Within r2SCAN+D3(BJ), Ga$_{2}$Si$_{4}$O$_{11}$ [P$\bar{1}$, triclinic] (remark: doubtful) is found to have a hole eff. mass (directional harmonic avg.) of 5.981 m0.
Cs$_{3}$RbOCl$_{2}$ [Immm, orthorhombic] was studied in AM05 (remark: doubtful), where its hole eff. mass (directional harmonic avg.) equals 0.887 m0.
Zn$_{4}$SSe$_{3}$ [Pmm2, orthorhombic] was studied in GLLB-SC, where its CBM effective mass equals 0.13 m0.
C24H18N6 [P-1] was studied in r2SCAN+rVV10, where its calculated minimum direct band gap equals 0.281 eV.
Within HSE06 hybrid DFT, BaBi2HfO6 [R3] (+2.25% shear strain between [0001] and [1-100]) is found to have a calculated minimum direct band gap of 4.183 eV, an E(ε) − E(0) of 0.300 meV atom⁻¹ and a shearing stress (τ) of 0.020 GPa.
CN [Pnnm] (at 4 GPa) was studied in DFT-LDA (remark: doubtful: the k-points may have missed a band edge, or a crossing of bands), where its CBM effective mass equals 1.02 m0.
C$_{18}$H$_{10}$Cl$_{2}$N$_{2}$O$_{4}$ [P2$_{1}$/c, monoclinic] (at p = 6 GPa) was studied in r2SCAN+D3(BJ), where its d$_{max}$ from C to its first coordination shell equals 1.517 Å and its ΔV/V equals -16.53 %.
Li$_{2}$PbSnS$_{2}$Se$_{2}$ [P2, monoclinic] (P2-ordered, unlike-pair fraction 44%) was studied in DFT (PBEsol), where its atomic volume equals 23.1 Å3/atom.
Within MS1, MoCr$_{4}$Al [F$\bar{4}$3m, cubic] is found to have a density of states N(E) averaged over approximately E$_{F}$ ± 0.2 eV of 0.517 states/eV per atom.
Rh2Ni [P-3m1] was studied in MGGAC, where its density of states N(E) averaged over approximately E$_{F}$ ± 0.2 eV equals 0.912 states/eV per atom, its mean Fermi velocity ⟨v$_{F}$⟩ equals 4.630 10⁵ m/s, its spin polarisation near the Fermi level equals 20.56 % and its largest single-site spin moment (m$_{max}$) equals 0.984 μ_B.
Co$_{3}$Pt [I4/mmm, tetragonal] (-4.5% uniaxial deformation along [001], cell otherwise fixed) was studied in r2SCAN meta-GGA, where its magnetic moment equals 1.47 μB/atom.
NbPdNO [P4/nmm, tetragonal] was studied in HSE06 hybrid DFT, where its lowest Γ-point phonon frequency excluding acoustic modes (imaginary reported as negative) equals -401.8 cm-1.